DFT results

Neutral V_{Fe} in tetragonal FeAlSi [#107] (27 atoms per supercell, pure elements as reference) was studied in OFR2 (remark: doubtful: it includes the strain energy of another functional's geometry), where its formation energy equals 2.1 eV. Neutral Xe_{i} in triclinic Cs2GeSe4 [#2] (28 atoms per supercell, pure elements as reference) was studied in PBEsol+D3 (remark: doubtful: it includes the strain energy of another functional's geometry), where its formation energy equals 0.8 eV. Neutral V_{O} (site 4 of 4) in orthorhombic Sn3GeO8 [#47] (24 atoms per supercell, pure elements as reference) was studied in SevenNet-0 (machine-learned potential), where its formation energy equals 4.4 eV. Within TM, a neutral Pb vacancy (site 2 of 2) in MgPb4S5 [Immm] (30-atom cell, from the pure elements) (remark: doubtful: it includes the strain energy of another functional's geometry) is found to have a formation energy of 2.2 eV. Neutral V_{Zr} (site 1 of 3) in orthorhombic Zr5Ru6Al [#71] (24 atoms per supercell, pure elements as reference) was studied in MS0 (remark: doubtful: it includes the strain energy of another functional's geometry), where its formation energy equals 5.4 eV. Within PBEsol, neutral Ar_{i} in tetragonal Sr2Rh4AgSn3 [#115] (30 atoms per supercell, pure elements as reference) is found to have a formation energy of 4.6 eV. Within AM05, a neutral Ca vacancy (3-fold site) in Ca2BN [C2/m] (24-atom cell, from the pure elements) (remark: doubtful: it includes the strain energy of another functional's geometry) is found to have a formation energy of 2.4 eV. Neutral V_{Ge} in cubic Sr3GeO5 [#215] (36 atoms per supercell, pure elements as reference) was studied in r²SCAN, where its formation energy equals 10.3 eV. Within r2SCAN+rVV10, neutral Se_{i} in monoclinic Y4GeBiSe2 [#10] (32 atoms per supercell, pure elements as reference) is found to have a formation energy of 0.7 eV. Neutral Al_{Pt} (site 1 of 3) in tetragonal Ca2Pt4Al3Si [#115] (30 atoms per supercell, pure elements as reference) was studied in r²SCAN, where its formation energy equals 1.8 eV. Neutral V_{P} (site 1 of 4) in trigonal In5AlP4Sb2 [#156] (36 atoms per supercell, pure elements as reference) was studied in SevenNet-0 (machine-learned potential), where its formation energy equals 1.1 eV. Within HSE06, neutral V_{Pd} (next to 6 Bi) in rhombohedral BaPd2Bi3 [#166] (24 atoms per supercell, pure elements as reference) (remark: doubtful: it includes the strain energy of another functional's geometry) is found to have a formation energy of 1.8 eV. Neutral V_{Zn} in cubic Y4ZnSe3 [#221] (32 atoms per supercell, pure elements as reference) was studied in LDA (remark: doubtful: it includes the strain energy of another functional's geometry), where its formation energy equals 1.2 eV. Within SevenNet-0 (machine-learned potential), neutral I_{Ca} (next to 2 Bi, 2 I and 2 Te) in tetragonal Ca4BiTe2I [#139] (32 atoms per supercell, pure elements as reference) is found to have a formation energy of 1.6 eV. Within HSE06, neutral V_{Se} in NiAs-type MgSe (36-atom host supercell, Se-rich regime) (remark: doubtful: it includes the strain energy of another functional's geometry) is found to have a formation energy of 4.4 eV. Neutral In_{Sr} (site 1 of 2) in tetragonal Sr3ScIn12 [#123] (32 atoms per supercell, pure elements as reference) was studied in r2SCAN+SOC (remark: doubtful: it includes the strain energy of another functional's geometry), where its formation energy equals 1.8 eV. Within LDA, neutral V_{N} (site 7 of 8) in trigonal In3GaAl4N8 [#156] (48 atoms per supercell, pure elements as reference) (remark: doubtful: it includes the strain energy of another functional's geometry) is found to have a formation energy of 2.1 eV. Neutral V_{Ta} in cubic TaFeCo4 [#216] (24 atoms per supercell, pure elements as reference) was studied in r²SCAN, where its formation energy equals 3.1 eV. Within r2SCAN+D3(BJ), neutral V_{Sc} in tetragonal MgSc2Au [#123] (32 atoms per supercell, pure elements as reference) is found to have a formation energy of 1.7 eV. Neutral O_{i} in tetragonal MnAu9Ag2 [#123] (24 atoms per supercell, pure elements as reference) was studied in PBEsol (remark: not the ground state), where its formation energy equals 1.7 eV. Neutral Th_{Fe} in filled skutterudite ThFe4P12 (34 atoms per supercell, pure elements as reference) was studied in r²SCAN, where its formation energy equals 6.3 eV. Within PBEsol, neutral V_{N} (next to 3 Al and 1 In) in orthorhombic InAl4N5 [#44] (50 atoms per supercell, pure elements as reference) is found to have a formation energy of 4.4 eV. A neutral Zn interstitial in Y4Au3Zn [Pmm2] (32-atom cell, from the pure elements) was studied in MACE-MPA-0 (machine-learned potential), where its formation energy equals 0.5 eV. Within rVV10, neutral V_{Se} (site 2 of 2) in monoclinic Se2S [#4] (48-atom host supercell, S-rich regime) is found to have a formation energy of 1.3 eV. Within HSE06, neutral V_{La} in tetragonal La2IrNi4Sb3 [#115] (30 atoms per supercell, pure elements as reference) (remark: doubtful: it includes the strain energy of another functional's geometry) is found to have a formation energy of 4.8 eV. Neutral Te_{Se} in orthorhombic PbCd3SeTe3 [#25] (32 atoms per supercell, pure elements as reference) was studied in rev-vdW-DF2 (remark: doubtful: it includes the strain energy of another functional's geometry), where its formation energy equals 0.5 eV. Within vdW-DF-cx, a neutral Ca interstitial in CaLaAl2Si2 [P-3m1] (24-atom cell, from the pure elements) (remark: doubtful: it includes the strain energy of another functional's geometry) is found to have a formation energy of 1.8 eV. Within r²SCAN, neutral O_{i} in orthorhombic CrAu5 [#65] (24-atom host supercell, Au-rich regime) (remark: doubtful) is found to have a formation energy of 0.9 eV. Neutral Cr_{Fe} in rhombohedral Mo2Cr3Fe [#166] (24 atoms per supercell, pure elements as reference) was studied in r²SCAN (remark: doubtful: it includes the strain energy of another functional's geometry), where its formation energy equals 0.1 eV. A neutral As interstitial in Ca8As5Se [I-4] (28-atom cell, from the pure elements) was studied in r2SCAN+SOC (remark: doubtful: it includes the strain energy of another functional's geometry), where its formation energy equals 1.0 eV. Within r²SCAN, neutral V_{Cu} in rhombohedral LaRhCuZn [#160] (32 atoms per supercell, pure elements as reference) is found to have a formation energy of 0.4 eV. Within rev-vdW-DF2, a neutral Zn interstitial in Ca5MgZn2 [Fmmm] (32-atom cell, from the pure elements) (remark: doubtful: it includes the strain energy of another functional's geometry) is found to have a formation energy of 0.1 eV.